First-principles data

DFT-r2SCAN gives tetragonal MoPd2NiGe2 (space group P-4m2) (-0.8% biaxial strain in the (100) plane) a c-axis length of 6.714 angstrom, a crystallographic density Dx of 9.596 g/cc and a relative change in the (100) interplanar spacing of 1.298 %.

PBE+D3(BJ) predicts that trigonal ScGaS3 (space group P3m1) has a low-frequency dielectric constant of 12.